SevenNet-0 (machine-learned potential) gives ordered PbSe0.25Te0.5S0.25 (space group Cmmm, no. 65) (remark: doubtful: the cell and its end members may not have kept one structure) a mixing energy relative to Pb4SeTe3 and Pb4SeS3 in the Cmmm structure of 38.32 meV per atom.

PBEsol predicts that a neutral Pt vacancy defect (v_Pt) (6-fold site) in Ba3Pt7Sn2 (space group C2/m, no. 12) (supercell size: 36 atoms, reference: pure elements) has a formation enthalpy of 2.10 eV.

PBEsol+DMFT predicts that Ti2IrRhCo2Al2 (space group P-4m2, no. 115) has a long-time d-shell moment in the paramagnet (maximum over sites) of 0.630 μB and a largest instantaneous d-electron local moment of 1.550 μB.

OFR2 gives Fe3Pd4Ni2 (space group C2/m, no. 12) a D(E) averaged from about 0.4 eV below to about 0.4 eV above EF of 0.817 states/eV per atom, a spin polarization near EF of -63.46 % and a largest local magnetic moment (spin contribution) of 3.195 μB.

r²SCAN gives a (100) slab of MnRh5Cu2 (space group I4/mmm, no. 139) (5.6 Å thick film) a vacuum work function of 4.79 eV.

PBEsol predicts that Cu2WO4 (space group P-1, no. 2) has an enthalpy of formation of -1.37 eV/atom.

PBEsol gives Hf3GeN2 (space group P6_3/mmc, no. 194) a stiffness matrix element C33 of 318.2 GPa, a stiffness matrix element C44 of 135.1 GPa and a Poisson's ratio (Voigt–Reuss–Hill average) of 0.274.

r²SCAN gives Au3Cu2 (space group Fmmm) a bulk modulus of 154 GPa.

HSE06 predicts that V substituting for Hf in Al4Hf2NbC6 (space group R-3m) (1 in 8) has a D(E) averaged from about 0.4 eV below to about 0.4 eV above EF of 0.141 states/eV per atom.

HSE06 predicts that a neutral Pd vacancy defect (v_Pd) in Ba2Pd6SiP (space group R-3m, no. 166) (30 atoms per supercell) has a D(E) averaged from about 0.4 eV below to about 0.4 eV above EF of 0.312 states/eV per atom.

PET-MAD-S 1.6 (machine-learned potential) gives a (100) slab of V5Mo (space group Cmmm, no. 65) (6.3 Å thick film) a surface formation energy of 2.81 J/m^2.

HSE12s gives a (101) slab of Au2In (space group I4/mcm, no. 140) (9.1 Å thick film) a D(E) averaged from about 0.2 eV below to about 0.2 eV above EF of 0.302 states/eV per atom.